DFT results

When cleavage through a sheet of Zr on Rh sites in the (111) plane of Rh [Fm-3m] (4.0 Zr per nm² or 1 per 4 primitive cells of the plane, neutral cell, cut between atomic planes 2.19 Å apart) is calculated with PBEsol on rescaled r²SCAN geometries (remark: the same calculation in r2SCAN missed its lab check; may be of another magnetic state), the change in relaxed work of separation per Zr atom (bulk-to-surface segregation energy, negative if embrittling) is -0.22 eV and the relaxed (W_sep − W_sep,pure)/W_sep,pure is -3.0 %.